compound, system, method, remark, equilibrium charge state at EF = E_VBM of monolayer WS2 [e], stable charge state with the Fermi level at the conduction band minimum of monolayer WS2 [e]
S_O defect near the amorphous HfO2/1L WS2 interface, "3.0 Å into the amorphous HfO2 from interface 1, at a site bonded to 3 Hf", HSE06+D3(BJ), one site in one model; shallow levels aren't counted; includes a wider rearrangement of the stack; a more oxidized form may be more stable, 4, 0.00